BaSr3Zn4In4 (Pm) | BEEF-vdW | density of states within about 0.4 eV of the Fermi level: 0.573 states/eV per atom